Simulation summary

When a surface Hf atom (bonded to 6 O, and to O of the adsorbate; 1.6 Å below the adsorbate-free surface's top heavy atom) beside intact adsorbed (3-aminopropyl)triethoxysilane on hydroxylated monoclinic HfO2 (-111) facet with 2.3 terminal OH and 2.3 μ-OH groups per nm² (coverage 0.76 × 10¹⁴ cm⁻²) is calculated with HSE06 ΔSCF on r2SCAN+rVV10 geometries (remark: its lab check passed, but had no case like this; partly dissociated, with a bond stretched by over 18%; its calibration, in a metal, may not carry over; a bond of the surface opens; less sure for a transition metal in a compound), the core-level Hf 4f7/2 binding energy (from the vacuum level of the adsorbate-free surface, calibrated to one measured line) is 21.17 eV.